{"formula": "diamond-cubic Ge", "case": "Sb_Ge–H_i, at the measured lattice, charge 0, atom: Sb with 4 Ge at 2.62 to 3.03 Å, part of the defect", "xc": "r2SCAN ΔSCF", "remark": "such values missed their lab check, which had only other elements; one k-point can split like atoms by about 0.3 eV", "Sb 3d core-level shift with respect to Sb_Ge in the +1 charge state [eV]": -0.80, "initial-state Sb 3d binding-energy shift with respect to the Sb_Ge defect with charge +1 [eV]": -0.81, "final-state contribution to the Sb 3d core-level shift relative to Sb on the Ge site in charge state +1 [eV]": 0.01}